Relaxed structures from a DFT study of C on Al's site next to Mg on Al's site in Al2O3 (R-3c)

They can include metastable forms, forms that only their symmetry keeps from distorting, and reference structures, such as a clean host or a free molecule. Many lattices were held, and may come from another functional. Learned potentials proposed many of the starting structures, and made any amorphous part.

A supercell with the defect (30 Al, 1 C, 1 Mg and 48 O atoms, charge +3, net moment 3 μB), relaxed in r2SCAN:
80
Lattice="4.7596 8.2438 0 9.5191 0 0 4.7596 -2.7479 -8.6642" pbc="T T T"
Al 9.634 0 -8.457
Al 14.216 0.069 -8.465
Al 11.847 4.045 -8.46
Al 16.647 4.107 -8.437
O 5.566 -1.444 -7.797
O 7.898 0.024 -7.824
O 12.741 5.528 -7.811
O 12.605 -0.124 -7.579
O 10.255 1.508 -7.578
O 12.828 2.742 -7.612
O 8.082 2.779 -7.562
O 15.029 3.95 -7.559
O 17.321 5.592 -7.595
O 10.393 -1.383 -7.537
O 15.027 1.423 -7.528
O 10.261 4.049 -7.542
Al 7.187 1.403 -6.766
Al 14.303 5.42 -6.778
Al 9.411 5.477 -6.781
Al 11.904 1.388 -6.733
Al 11.883 -1.364 -6.244
Al 9.537 2.746 -6.237
Al 14.266 2.716 -6.244
O 6.573 -0.305 -5.619
O 4.039 -1.615 -5.475
C 7.199 -1.414 -5.526
O 8.509 -1.419 -5.475
O 11.303 5.711 -5.493
O 11.139 0.106 -5.413
O 8.561 1.35 -5.424
O 13.283 1.441 -5.445
O 6.418 2.538 -5.388
O 11.156 2.673 -5.408
O 8.834 4.235 -5.392
O 13.562 4.264 -5.429
O 15.669 5.508 -5.398
Mg 4.753 -0.015 -4.65
Al 7.14 4.115 -4.588
Al 9.532 0.073 -4.536
Al 11.96 4.07 -4.54
Al 11.929 1.357 -4.095
Al 7.193 1.466 -3.968
Al 14.319 5.411 -4.012
Al 9.414 5.527 -4.009
O 8.04 0.007 -3.262
O 10.239 1.274 -3.255
O 10.469 4.177 -3.308
O 14.945 6.982 -3.302
O 3.259 -0.001 -3.205
O 5.559 1.253 -3.245
O 7.919 2.916 -3.228
O 12.642 2.865 -3.243
O 5.696 4.068 -3.228
O 7.803 5.406 -3.227
O 12.663 5.384 -3.239
O 10.266 6.914 -3.214
Al 4.775 2.682 -2.429
Al 9.577 2.788 -2.439
Al 7.073 6.907 -2.439
Al 11.891 6.86 -2.37
Al 4.777 -0.004 -2.004
Al 9.491 -0.001 -1.928
Al 7.142 4.131 -1.902
Al 11.9 4.135 -1.931
O 1.614 -0.119 -1.099
O 6.4 -0.129 -1.079
O 4.065 1.482 -1.124
O 8.792 1.483 -1.067
O 6.244 2.74 -1.071
O 10.972 2.761 -1.125
O 8.809 4.04 -1.092
O 6.375 5.615 -1.093
O 11.182 5.586 -1.055
O 8.607 6.898 -1.057
O 13.354 6.871 -1.078
O 4.015 4.007 -1.049
Al 2.404 1.373 -0.338
Al 7.13 1.339 -0.229
Al 4.741 5.514 -0.208
Al 9.536 5.502 -0.216

A supercell with the defect (30 Al, 1 C, 1 Mg and 48 O atoms, charge +3, net moment 3 μB), relaxed in HSE06:
80
Lattice="4.7596 8.2438 0 9.5191 0 0 4.7596 -2.7479 -8.6642" pbc="T T T"
Al 9.65 0.003 -8.463
Al 14.205 0.08 -8.473
Al 11.839 4.029 -8.468
Al 16.647 4.107 -8.442
O 5.575 -1.443 -7.786
O 7.897 0.027 -7.829
O 12.746 5.524 -7.818
O 12.606 -0.124 -7.576
O 10.256 1.508 -7.576
O 12.826 2.74 -7.611
O 8.081 2.779 -7.562
O 15.031 3.949 -7.558
O 17.322 5.592 -7.596
O 10.393 -1.384 -7.537
O 15.027 1.42 -7.527
O 10.26 4.05 -7.541
Al 7.179 1.422 -6.757
Al 14.327 5.417 -6.766
Al 9.395 5.456 -6.764
Al 11.905 1.389 -6.731
Al 11.886 -1.36 -6.243
Al 9.539 2.74 -6.236
Al 14.26 2.715 -6.245
O 6.576 -0.316 -5.634
O 4.039 -1.622 -5.472
C 7.202 -1.418 -5.531
O 8.506 -1.42 -5.484
O 11.312 5.712 -5.499
O 11.138 0.107 -5.412
O 8.557 1.349 -5.425
O 13.282 1.441 -5.444
O 6.415 2.538 -5.387
O 11.156 2.673 -5.407
O 8.832 4.228 -5.391
O 13.565 4.266 -5.43
O 15.673 5.51 -5.396
Mg 4.754 -0.017 -4.651
Al 7.14 4.115 -4.585
Al 9.531 0.075 -4.533
Al 11.961 4.069 -4.538
Al 11.931 1.356 -4.094
Al 7.192 1.468 -3.959
Al 14.32 5.411 -4.003
Al 9.412 5.529 -3.997
O 8.039 0.008 -3.263
O 10.239 1.275 -3.255
O 10.468 4.177 -3.308
O 14.942 6.983 -3.302
O 3.259 0 -3.203
O 5.559 1.253 -3.243
O 7.919 2.92 -3.23
O 12.64 2.865 -3.242
O 5.697 4.066 -3.23
O 7.799 5.407 -3.226
O 12.662 5.383 -3.24
O 10.266 6.915 -3.214
Al 4.774 2.683 -2.431
Al 9.574 2.786 -2.441
Al 7.074 6.913 -2.439
Al 11.888 6.859 -2.375
Al 4.776 -0.011 -2.003
Al 9.483 0.004 -1.923
Al 7.141 4.133 -1.904
Al 11.904 4.138 -1.928
O 1.605 -0.12 -1.097
O 6.401 -0.129 -1.08
O 4.071 1.481 -1.125
O 8.798 1.489 -1.064
O 6.249 2.74 -1.073
O 10.971 2.764 -1.125
O 8.809 4.047 -1.093
O 6.368 5.613 -1.095
O 11.179 5.587 -1.056
O 13.351 6.869 -1.08
O 4.01 3.994 -1.036
O 8.593 6.913 -1.037
Al 2.406 1.373 -0.392
Al 7.14 1.338 -0.237
Al 4.732 5.506 -0.215
Al 9.53 5.514 -0.222

A supercell with the defect (30 Al, 1 C, 1 Mg and 48 O atoms, charge +3, net moment 3 μB), relaxed in PBEsol:
80
Lattice="4.7596 8.2438 0 9.5191 0 0 4.7596 -2.7479 -8.6642" pbc="T T T"
Al 14.241 0.041 -8.459
Al 11.868 4.066 -8.454
Al 9.605 0 -8.45
Al 16.65 4.108 -8.427
O 5.59 -1.444 -7.791
O 7.892 0.006 -7.798
O 12.724 5.546 -7.787
O 12.611 -0.129 -7.582
O 10.254 1.508 -7.583
O 12.832 2.741 -7.612
O 8.086 2.777 -7.564
O 15.024 3.953 -7.563
O 17.327 5.596 -7.597
O 10.397 -1.382 -7.541
O 15.026 1.424 -7.524
O 10.268 4.046 -7.549
Al 7.199 1.376 -6.78
Al 11.904 1.381 -6.751
Al 14.272 5.43 -6.795
Al 9.452 5.517 -6.814
Al 11.877 -1.374 -6.251
Al 14.275 2.723 -6.25
Al 9.534 2.751 -6.247
O 6.58 -0.288 -5.563
O 4.031 -1.609 -5.473
C 7.197 -1.408 -5.497
O 8.512 -1.425 -5.455
O 11.288 5.72 -5.462
O 11.143 0.108 -5.417
O 8.569 1.356 -5.424
O 13.279 1.443 -5.446
O 6.421 2.534 -5.394
O 11.158 2.674 -5.409
O 8.845 4.25 -5.397
O 13.559 4.261 -5.43
O 15.663 5.507 -5.407
Mg 4.762 -0.007 -4.652
Al 7.139 4.115 -4.601
Al 9.53 0.065 -4.546
Al 11.96 4.078 -4.541
Al 11.913 1.365 -4.096
Al 7.192 1.458 -3.98
Al 14.318 5.414 -4.02
Al 9.424 5.517 -4.02
O 8.041 0.004 -3.261
O 10.237 1.272 -3.26
O 10.474 4.173 -3.308
O 14.951 6.981 -3.303
O 3.245 0.003 -3.192
O 5.552 1.25 -3.243
O 7.92 2.918 -3.239
O 12.641 2.861 -3.246
O 5.7 4.067 -3.236
O 7.804 5.397 -3.245
O 12.661 5.385 -3.239
O 10.255 6.914 -3.206
Al 4.775 2.692 -2.423
Al 9.574 2.785 -2.435
Al 7.078 6.88 -2.431
Al 11.895 6.86 -2.366
Al 4.77 -0.006 -1.98
Al 9.496 0.008 -1.932
Al 7.144 4.124 -1.904
Al 11.905 4.127 -1.92
O 1.628 -0.111 -1.11
O 6.398 -0.132 -1.078
O 4.051 1.479 -1.119
O 8.774 1.493 -1.1
O 6.238 2.74 -1.072
O 10.97 2.76 -1.123
O 4.036 4.018 -1.081
O 8.811 4.033 -1.094
O 6.384 5.615 -1.096
O 11.191 5.586 -1.053
O 8.607 6.87 -1.092
O 13.358 6.878 -1.078
Al 2.393 1.38 -0.263
Al 7.128 1.344 -0.237
Al 4.751 5.515 -0.221
Al 9.536 5.497 -0.23

A supercell with the defect (30 Al, 1 C, 1 Mg and 48 O atoms, charge +3, net moment 3 μB), relaxed in RPBE:
80
Lattice="4.7596 8.2438 0 9.5191 0 0 4.7596 -2.7479 -8.6642" pbc="T T T"
Al 14.237 0.045 -8.458
Al 11.865 4.062 -8.452
Al 9.613 0 -8.449
Al 16.65 4.109 -8.428
O 5.586 -1.443 -7.788
O 7.897 0.01 -7.799
O 12.725 5.543 -7.786
O 12.613 -0.125 -7.58
O 10.257 1.505 -7.581
O 12.828 2.741 -7.612
O 8.082 2.779 -7.562
O 15.028 3.955 -7.561
O 17.329 5.592 -7.595
O 10.392 -1.382 -7.538
O 15.028 1.419 -7.522
O 10.271 4.051 -7.546
Al 7.197 1.382 -6.776
Al 14.276 5.428 -6.791
Al 9.447 5.512 -6.805
Al 11.905 1.383 -6.746
Al 11.879 -1.373 -6.248
Al 14.274 2.722 -6.247
Al 9.535 2.751 -6.244
O 6.574 -0.287 -5.577
O 4.032 -1.604 -5.472
C 7.196 -1.408 -5.507
O 8.514 -1.42 -5.467
O 11.287 5.715 -5.476
O 11.14 0.103 -5.416
O 8.571 1.354 -5.425
O 13.285 1.442 -5.444
O 6.418 2.538 -5.392
O 11.156 2.677 -5.409
O 8.841 4.244 -5.396
O 13.557 4.259 -5.43
O 15.668 5.506 -5.405
Mg 4.764 -0.007 -4.654
Al 7.14 4.114 -4.602
Al 9.531 0.065 -4.545
Al 11.958 4.076 -4.541
Al 11.916 1.365 -4.097
Al 7.193 1.459 -3.978
Al 14.319 5.411 -4.019
Al 9.421 5.519 -4.019
O 8.036 0.003 -3.262
O 10.239 1.276 -3.259
O 10.469 4.175 -3.308
O 14.95 6.978 -3.304
O 3.243 0.002 -3.196
O 5.554 1.251 -3.245
O 7.923 2.915 -3.237
O 12.643 2.858 -3.245
O 5.695 4.066 -3.234
O 7.804 5.402 -3.242
O 12.663 5.388 -3.239
O 10.259 6.912 -3.209
Al 4.775 2.687 -2.425
Al 9.576 2.787 -2.436
Al 7.076 6.883 -2.433
Al 11.894 6.859 -2.367
Al 4.772 -0.007 -1.984
Al 9.495 0.006 -1.932
Al 7.144 4.125 -1.903
Al 11.903 4.128 -1.923
O 1.624 -0.108 -1.108
O 6.396 -0.128 -1.077
O 4.051 1.475 -1.12
O 8.773 1.488 -1.096
O 6.243 2.74 -1.072
O 10.974 2.76 -1.122
O 4.03 4.021 -1.074
O 8.809 4.037 -1.093
O 6.38 5.613 -1.096
O 11.188 5.582 -1.053
O 8.612 6.873 -1.087
O 13.362 6.877 -1.078
Al 2.394 1.378 -0.273
Al 7.128 1.343 -0.234
Al 4.75 5.517 -0.216
Al 9.537 5.496 -0.226
